(100) cubic antiperovskite Ni3ZnN surface by r²SCAN (remark: on the NiZn side of (100), C next to Ni, O to Ni and Zn) => barrier to splitting adsorbed CO2 in r2SCAN 0.37 eV, energy of CO2's fragments side by side in r2SCAN -0.79 eV